{"formula": "LiZn3InS5", "sg": "P1", "case": "(121) surface", "xc": "r2SCAN", "γ_surf [J/m2]": 0.7}
{"formula": "Bi2TeS2", "sg": "Pnma, No. 62", "xc": "r²SCAN+D4", "magnetization M [μ_B/atom]": 0.0}
{"formula": "Na3Mg2NbO6", "sg": "C2/m, No. 12", "xc": "PBEsol", "B0 [GPa]": 105}
{"formula": "delta-MoN", "sg": "P6_3mc, No. 186", "case": "no spin", "xc": "r2SCAN", "density ρ [g/cc]": 9.09, "cohesive energy (E_coh) [eV atom⁻¹]": 5.72, "DOS at the Fermi level [per eV per atom]": 0.337, "experiment": "MoN (hexagonal): density 9.18 g/cm³ (theoretical density)"}
{"formula": "Th5N4H8", "sg": "C2/m, No. 12", "xc": "r2SCAN", "density ρ [g/cc]": 8.95, "cohesive energy (E_coh) [eV atom⁻¹]": 5.14}
{"formula": "Ni2Mn2Th5N9", "sg": "Immm", "case": "(001) surface", "xc": "r2SCAN", "remark": "on (001), next to N and Th", "r2SCAN H2(g) dissociative chemisorption barrier [eV]": 0.14, "r2SCAN E_act for H2_ads dissociation [eV]": 0.21, "TS energy for H2 bond scission calculated with the r2SCAN meta-GGA [eV]": 0.14, "energy of dissociatively adsorbed H2 with adjacent fragments, using the r²SCAN functional [eV]": -0.33}
{"formula": "Mg2Be6Te3Se5", "sg": "P1", "xc": "r²SCAN+rVV10", "cell volume per atom [Å3/atom]": 21}
{"formula": "AcB2C", "sg": "R-3m, No. 166", "xc": "r2SCAN", "density ρ [g/cc]": 7.70, "formation energy with respect to competing phases [meV/atom]": 75, "cohesive energy (E_coh) [eV atom⁻¹]": 6.26, "DOS at the Fermi level [per eV per atom]": 0.33}
{"formula": "monazite-type TbPO4(011)", "xc": "band alignment in G0W0 (on r²SCAN's bands)", "remark": "4f levels left out", "ionisation energy of the most stable surface (G₀W₀) [eV]": 9.48, "depth of the G0W0 conduction band minimum below the vacuum level at the most stable surface [eV]": 0.20}
{"formula": "V2W3O14", "sg": "R-3m, No. 166", "xc": "r²SCAN+D4", "ΔHf [eV atom⁻¹]": -2.3}
{"formula": "NiPd7In2Al2", "sg": "Pm, No. 6", "xc": "r²SCAN+rVV10", "calculated band gap [eV]": 0.0}
{"formula": "In8Ga6AlMoF32", "sg": "P1, No. 1", "xc": "r2SCAN", "remark": "the magnetic order is undecided", "magnetization M [μ_B/atom]": 0.1}
{"formula": "RbHf6N7", "sg": "R3m", "xc": "r2SCAN", "G [GPa]": 116, "modulus of elasticity [GPa]": 291}
{"formula": "Nb2B", "sg": "I4/mcm", "case": "(321) surface", "xc": "r2SCAN", "γ_surf [J/m2]": 3.0}
{"formula": "Sr4As2O", "sg": "I4/mmm, No. 139", "xc": "r2SCAN", "ΔHf [eV atom⁻¹]": -1.9}
{"formula": "SrIn2S4", "sg": "Cccm", "xc": "r²SCAN+rVV10", "magnetization M [μ_B/atom]": 0.0}
{"formula": "Y3BiO6", "sg": "Ia-3", "case": "gap: HSE06", "xc": "the Bethe-Salpeter equation (on r²SCAN's bands)", "lowest singlet exciton binding energy from the Bethe–Salpeter equation [eV]": 0.425, "energy difference ΔE between the first non-dark singlet state and the lowest singlet state [meV]": 0.000, "E(S1) − E(T1) [meV]": 542.6}
{"formula": "Bi2ThO4I2", "sg": "I4/mmm, No. 139", "xc": "r2SCAN", "electronic part of the relative permittivity at the r²SCAN level": 6.45}
{"formula": "Sr3LaAs2Te", "sg": "C2, No. 5", "xc": "r2SCAN", "maximum local magnetic moment [μ_B]": 0.31, "μ_0M_s [T]": 0.00, "energy change from FM to the most stable non-FM ordering [meV per magnetic atom]": -9}
{"formula": "NiRh2", "sg": "Immm, No. 71", "xc": "r2SCAN", "ΔHf [eV atom⁻¹]": 0.0}
{"formula": "Ir4SnSb3", "sg": "Pmm2, No. 25", "xc": "r2SCAN", "cell volume per atom [Å3/atom]": 19}
{"formula": "Co15Ni2Sn", "sg": "P4/nmm, No. 129", "xc": "r2SCAN", "ΔHf [eV atom⁻¹]": 0.0}
{"formula": "NaLiCuAl4Si2", "sg": "I4mm, No. 107", "xc": "r2SCAN", "density ρ [g/cc]": 2.64, "formation energy with respect to competing phases [meV/atom]": 32, "cohesive energy (E_coh) [eV atom⁻¹]": 3.54, "DOS at the Fermi level [per eV per atom]": 0.17}
{"formula": "Cu17Au5Bi2", "sg": "I4/mmm, No. 139", "xc": "r2SCAN", "ΔHf [eV atom⁻¹]": 0.0}
{"formula": "Zr7VFeNi7As8", "sg": "Pm, No. 6", "xc": "r2SCAN", "maximum local magnetic moment [μ_B]": 2.21, "μ_0M_s [T]": 0.00, "Fermi-level spin polarization magnitude [%]": 0.00, "energy change from FM to the most stable non-FM ordering [meV per magnetic atom]": -55}
{"formula": "Pr7Ni29Ru6", "sg": "P-6, No. 174", "xc": "r2SCAN", "remark": "4f moments left out", "magnetization M [μ_B/atom]": 0.4}
{"formula": "Mg7Ge9O24", "sg": "P2", "xc": "an optimally tuned hybrid (PBE-based)", "tuned short-range Hartree–Fock exchange fraction [%]": 29.3, "quadratic spread of the Wannier function used to tune the functional [Å²]": 6.39}
{"formula": "BiAsO3", "sg": "Pna2_1, No. 33", "xc": "r2SCAN", "cell volume per atom [Å3/atom]": 17}
{"formula": "Ac4Cu3WO12", "sg": "R-3c, No. 167", "xc": "r²SCAN+U", "magnetization M [μ_B/atom]": 0.0}
{"formula": "Lu2Zn4ThO4S5", "sg": "I-4m2, No. 119", "xc": "r2SCAN", "ΔHf [eV atom⁻¹]": -2.3}
{"formula": "SrZn12", "sg": "I4/mmm, No. 139", "case": "elements: metals", "xc": "r2SCAN", "minimum anti-site pair energy [eV]": 1.37}
{"formula": "KNbMo2Se6", "sg": "P-62m", "xc": "r2SCAN", "cell volume per atom [Å3/atom]": 26}